gaseous InCl(OH)2, name: chlorodihydroxoindium | binary-encounter-Bethe (BEB) theory on Hartree-Fock orbitals with an ωB97M-V threshold (remark: not checked against measurements) | total electron impact ionisation cross-section at 100 eV: 9.83 Å² | total electron impact ionisation cross-section at 200 eV: 8.37 Å² | total electron impact ionisation cross-section at 500 eV: 5.24 Å² | total electron impact ionisation cross-section at 1000 eV: 3.28 Å²
gaseous AsO2, name: arsenic dioxide | binary-encounter-Bethe (BEB) theory on Hartree-Fock orbitals with an ωB97M-V threshold (remark: not checked against measurements; its ionization threshold is unsure) | total electron impact ionisation cross-section at 100 eV: 5.41 Å² | total electron impact ionisation cross-section at 200 eV: 4.57 Å² | total electron impact ionisation cross-section at 500 eV: 2.81 Å² | total electron impact ionisation cross-section at 1000 eV: 1.74 Å²
gaseous RhO3, name: rhodium trioxide | binary-encounter-Bethe (BEB) theory on Hartree-Fock orbitals with an ωB97M-V threshold (remark: not checked against measurements; its ionization threshold is unsure; Hartree-Fock's electronic state may differ from DFT's; spin-contaminated) | total electron impact ionisation cross-section at 100 eV: 7.49 Å² | total electron impact ionisation cross-section at 200 eV: 6.72 Å² | total electron impact ionisation cross-section at 500 eV: 4.36 Å² | total electron impact ionisation cross-section at 1000 eV: 2.76 Å²
gaseous TiF4(SMe2), name: (dimethyl sulfide)tetrafluorotitanium | binary-encounter-Bethe (BEB) theory on Hartree-Fock orbitals with an ωB97M-V threshold (remark: not checked against measurements; Hartree-Fock's electronic state may differ from DFT's) | total electron impact ionisation cross-section at 100 eV: 14.5 Å² | total electron impact ionisation cross-section at 200 eV: 12.6 Å² | total electron impact ionisation cross-section at 500 eV: 7.94 Å² | total electron impact ionisation cross-section at 1000 eV: 4.97 Å²
gaseous ZnHBr, name: bromohydridozinc | binary-encounter-Bethe (BEB) theory on Hartree-Fock orbitals with an ωB97M-V threshold (remark: not checked against measurements) | total electron impact ionisation cross-section at 100 eV: 7.09 Å² | total electron impact ionisation cross-section at 200 eV: 5.62 Å² | total electron impact ionisation cross-section at 500 eV: 3.45 Å² | total electron impact ionisation cross-section at 1000 eV: 2.18 Å²
gaseous PtCl4, name: platinum tetrachloride | binary-encounter-Bethe (BEB) theory on Hartree-Fock orbitals with an ωB97M-V threshold (remark: not checked against measurements; Hartree-Fock's electronic state may differ from DFT's) | total electron impact ionisation cross-section at 100 eV: 15.9 Å² | total electron impact ionisation cross-section at 200 eV: 12.7 Å² | total electron impact ionisation cross-section at 500 eV: 7.46 Å² | total electron impact ionisation cross-section at 1000 eV: 4.53 Å²
gaseous MoF5(NHMe), name: pentafluoro(methylamido)molybdenum | binary-encounter-Bethe (BEB) theory on Hartree-Fock orbitals with an ωB97M-V threshold (remark: not checked against measurements; Hartree-Fock's electronic state may differ from DFT's) | total electron impact ionisation cross-section at 100 eV: 12.1 Å² | total electron impact ionisation cross-section at 200 eV: 11.1 Å² | total electron impact ionisation cross-section at 500 eV: 7.32 Å² | total electron impact ionisation cross-section at 1000 eV: 4.65 Å²
gaseous AlH3(CO), name: carbonyltrihydridoaluminium | binary-encounter-Bethe (BEB) theory on Hartree-Fock orbitals with an ωB97M-V threshold (remark: not checked against measurements) | total electron impact ionisation cross-section at 100 eV: 6.66 Å² | total electron impact ionisation cross-section at 200 eV: 5.13 Å² | total electron impact ionisation cross-section at 500 eV: 2.97 Å² | total electron impact ionisation cross-section at 1000 eV: 1.79 Å²
gaseous H2CN, name: methaniminyl radical | binary-encounter-Bethe (BEB) theory on Hartree-Fock orbitals with an ωB97M-V threshold (remark: not checked against measurements) | total electron impact ionisation cross-section at 100 eV: 3.94 Å² | total electron impact ionisation cross-section at 200 eV: 3.23 Å² | total electron impact ionisation cross-section at 500 eV: 1.94 Å² | total electron impact ionisation cross-section at 1000 eV: 1.18 Å²
gaseous AsCl2(NCO), name: dichloro(isocyanato)arsine | binary-encounter-Bethe (BEB) theory on Hartree-Fock orbitals with an ωB97M-V threshold (remark: not checked against measurements) | total electron impact ionisation cross-section at 100 eV: 12.5 Å² | total electron impact ionisation cross-section at 200 eV: 10.0 Å² | total electron impact ionisation cross-section at 500 eV: 5.94 Å² | total electron impact ionisation cross-section at 1000 eV: 3.61 Å²
gaseous PO2, name: phosphorus dioxide | binary-encounter-Bethe (BEB) theory on Hartree-Fock orbitals with an ωB97M-V threshold (remark: not checked against measurements) | total electron impact ionisation cross-section at 100 eV: 4.97 Å² | total electron impact ionisation cross-section at 200 eV: 4.26 Å² | total electron impact ionisation cross-section at 500 eV: 2.65 Å² | total electron impact ionisation cross-section at 1000 eV: 1.65 Å²
gaseous Be(OH)2, name: dihydroxoberyllium | binary-encounter-Bethe (BEB) theory on Hartree-Fock orbitals with an ωB97M-V threshold (remark: not checked against measurements) | total electron impact ionisation cross-section at 100 eV: 5.29 Å² | total electron impact ionisation cross-section at 200 eV: 4.49 Å² | total electron impact ionisation cross-section at 500 eV: 2.79 Å² | total electron impact ionisation cross-section at 1000 eV: 1.73 Å²
gaseous FeF2(CO), name: carbonyldifluoroiron | binary-encounter-Bethe (BEB) theory on Hartree-Fock orbitals with an ωB97M-V threshold (remark: not checked against measurements; Hartree-Fock's electronic state may differ from DFT's) | total electron impact ionisation cross-section at 100 eV: 7.16 Å² | total electron impact ionisation cross-section at 200 eV: 6.75 Å² | total electron impact ionisation cross-section at 500 eV: 4.60 Å² | total electron impact ionisation cross-section at 1000 eV: 2.98 Å²
gaseous GaH2(OMe), name: dihydrido(methoxo)gallium | binary-encounter-Bethe (BEB) theory on Hartree-Fock orbitals with an ωB97M-V threshold (remark: not checked against measurements) | total electron impact ionisation cross-section at 100 eV: 8.22 Å² | total electron impact ionisation cross-section at 200 eV: 6.80 Å² | total electron impact ionisation cross-section at 500 eV: 4.24 Å² | total electron impact ionisation cross-section at 1000 eV: 2.67 Å²
gaseous MgBr2, name: magnesium dibromide | binary-encounter-Bethe (BEB) theory on Hartree-Fock orbitals with an ωB97M-V threshold (remark: not checked against measurements) | total electron impact ionisation cross-section at 100 eV: 9.86 Å² | total electron impact ionisation cross-section at 200 eV: 7.21 Å² | total electron impact ionisation cross-section at 500 eV: 3.96 Å² | total electron impact ionisation cross-section at 1000 eV: 2.34 Å²
gaseous C2HF, name: fluoroacetylene | binary-encounter-Bethe (BEB) theory on Hartree-Fock orbitals with an ωB97M-V threshold (remark: not checked against measurements) | total electron impact ionisation cross-section at 100 eV: 4.75 Å² | total electron impact ionisation cross-section at 200 eV: 3.99 Å² | total electron impact ionisation cross-section at 500 eV: 2.46 Å² | total electron impact ionisation cross-section at 1000 eV: 1.52 Å²
gaseous GaH2F, name: fluorodihydridogallium | binary-encounter-Bethe (BEB) theory on Hartree-Fock orbitals with an ωB97M-V threshold (remark: not checked against measurements) | total electron impact ionisation cross-section at 100 eV: 4.48 Å² | total electron impact ionisation cross-section at 200 eV: 3.94 Å² | total electron impact ionisation cross-section at 500 eV: 2.63 Å² | total electron impact ionisation cross-section at 1000 eV: 1.71 Å²
gaseous IrF2Cl, name: chlorodifluoroiridium | binary-encounter-Bethe (BEB) theory on Hartree-Fock orbitals with an ωB97M-V threshold (remark: not checked against measurements; Hartree-Fock's electronic state may differ from DFT's) | total electron impact ionisation cross-section at 100 eV: 9.15 Å² | total electron impact ionisation cross-section at 200 eV: 7.89 Å² | total electron impact ionisation cross-section at 500 eV: 4.98 Å² | total electron impact ionisation cross-section at 1000 eV: 3.11 Å²
gaseous AuCl3, name: gold trichloride | binary-encounter-Bethe (BEB) theory on Hartree-Fock orbitals with an ωB97M-V threshold (remark: not checked against measurements; Hartree-Fock's electronic state may differ from DFT's) | total electron impact ionisation cross-section at 100 eV: 13.4 Å² | total electron impact ionisation cross-section at 200 eV: 10.7 Å² | total electron impact ionisation cross-section at 500 eV: 6.34 Å² | total electron impact ionisation cross-section at 1000 eV: 3.86 Å²
gaseous CH3Br, name: bromomethane | binary-encounter-Bethe (BEB) theory on Hartree-Fock orbitals with an ωB97M-V threshold (remark: not checked against measurements) | total electron impact ionisation cross-section at 100 eV: 6.87 Å² | total electron impact ionisation cross-section at 200 eV: 5.22 Å² | total electron impact ionisation cross-section at 500 eV: 2.95 Å² | total electron impact ionisation cross-section at 1000 eV: 1.76 Å²
gaseous ZrOCl2, name: dichlorooxozirconium | binary-encounter-Bethe (BEB) theory on Hartree-Fock orbitals with an ωB97M-V threshold (remark: not checked against measurements; Hartree-Fock's electronic state may differ from DFT's) | total electron impact ionisation cross-section at 100 eV: 11.1 Å² | total electron impact ionisation cross-section at 200 eV: 8.90 Å² | total electron impact ionisation cross-section at 500 eV: 5.26 Å² | total electron impact ionisation cross-section at 1000 eV: 3.20 Å²
gaseous MoO2H2, name: dihydridodioxomolybdenum | binary-encounter-Bethe (BEB) theory on Hartree-Fock orbitals with an ωB97M-V threshold (remark: not checked against measurements; Hartree-Fock's electronic state may differ from DFT's) | total electron impact ionisation cross-section at 100 eV: 7.09 Å² | total electron impact ionisation cross-section at 200 eV: 6.05 Å² | total electron impact ionisation cross-section at 500 eV: 3.77 Å² | total electron impact ionisation cross-section at 1000 eV: 2.34 Å²
gaseous ZrCl4(CO), name: carbonyltetrachlorozirconium | binary-encounter-Bethe (BEB) theory on Hartree-Fock orbitals with an ωB97M-V threshold (remark: not checked against measurements; Hartree-Fock's electronic state may differ from DFT's) | total electron impact ionisation cross-section at 100 eV: 17.3 Å² | total electron impact ionisation cross-section at 200 eV: 13.8 Å² | total electron impact ionisation cross-section at 500 eV: 8.09 Å² | total electron impact ionisation cross-section at 1000 eV: 4.90 Å²
gaseous Zr(NCO)(OMe)3, name: (isocyanato)trimethoxozirconium | binary-encounter-Bethe (BEB) theory on Hartree-Fock orbitals with an ωB97M-V threshold (remark: not checked against measurements; Hartree-Fock's electronic state may differ from DFT's) | total electron impact ionisation cross-section at 100 eV: 20.3 Å² | total electron impact ionisation cross-section at 200 eV: 17.0 Å² | total electron impact ionisation cross-section at 500 eV: 10.4 Å² | total electron impact ionisation cross-section at 1000 eV: 6.45 Å²
gaseous C2H, name: ethynyl radical | binary-encounter-Bethe (BEB) theory on Hartree-Fock orbitals with an ωB97M-V threshold (remark: not checked against measurements) | total electron impact ionisation cross-section at 100 eV: 3.80 Å² | total electron impact ionisation cross-section at 200 eV: 3.01 Å² | total electron impact ionisation cross-section at 500 eV: 1.76 Å² | total electron impact ionisation cross-section at 1000 eV: 1.07 Å²
gaseous HC3N, name: cyanoacetylene | binary-encounter-Bethe (BEB) theory on Hartree-Fock orbitals with an ωB97M-V threshold (remark: not checked against measurements) | total electron impact ionisation cross-section at 100 eV: 6.47 Å² | total electron impact ionisation cross-section at 200 eV: 5.26 Å² | total electron impact ionisation cross-section at 500 eV: 3.15 Å² | total electron impact ionisation cross-section at 1000 eV: 1.92 Å²
gaseous (SiCl3)2O, name: hexachlorodisiloxane | binary-encounter-Bethe (BEB) theory on Hartree-Fock orbitals with an ωB97M-V threshold (remark: not checked against measurements) | total electron impact ionisation cross-section at 100 eV: 22.1 Å² | total electron impact ionisation cross-section at 200 eV: 17.4 Å² | total electron impact ionisation cross-section at 500 eV: 10.1 Å² | total electron impact ionisation cross-section at 1000 eV: 6.11 Å²
gaseous SOF, name: fluorooxosulfur | binary-encounter-Bethe (BEB) theory on Hartree-Fock orbitals with an ωB97M-V threshold (remark: not checked against measurements) | total electron impact ionisation cross-section at 100 eV: 4.88 Å² | total electron impact ionisation cross-section at 200 eV: 4.27 Å² | total electron impact ionisation cross-section at 500 eV: 2.70 Å² | total electron impact ionisation cross-section at 1000 eV: 1.69 Å²
gaseous Al(SH)3, name: tris(sulfanyl)aluminium | binary-encounter-Bethe (BEB) theory on Hartree-Fock orbitals with an ωB97M-V threshold (remark: not checked against measurements) | total electron impact ionisation cross-section at 100 eV: 13.4 Å² | total electron impact ionisation cross-section at 200 eV: 9.90 Å² | total electron impact ionisation cross-section at 500 eV: 5.49 Å² | total electron impact ionisation cross-section at 1000 eV: 3.25 Å²
gaseous PO(OMe), name: methoxooxophosphorus | binary-encounter-Bethe (BEB) theory on Hartree-Fock orbitals with an ωB97M-V threshold (remark: not checked against measurements) | total electron impact ionisation cross-section at 100 eV: 8.00 Å² | total electron impact ionisation cross-section at 200 eV: 6.66 Å² | total electron impact ionisation cross-section at 500 eV: 4.05 Å² | total electron impact ionisation cross-section at 1000 eV: 2.49 Å²